Calculated properties

crystal	symmetry	theory	formation enthalpy [eV/atom]
KRb3AuICl2	Pm	HSE06 hybrid DFT	-1.49